DFT results

compound & system & theory & remark & activation barrier from reactants adsorbed at infinite separation [eV] \\
\hline
surface reaction of acac ligands with adsorbed N$_{2}$H$_{4}$ to adsorbed Hacac and NH$_{2}$NH on Ir(111) & Hacac: acetylacetone (enol), acac: acetylacetonate & RPBE//rev-vdW-DF2 & - & 0.39 \\
surface step CH$_{3}$C(CH$_{2}$)N* + O* → CH$_{3}$C(CH)N* + OH* on the (111) face of molybdenum & - & optB88-vdW//rev-vdW-DF2 & the same calculation in rev-vdW-DF2 missed its lab check & 0.88 \\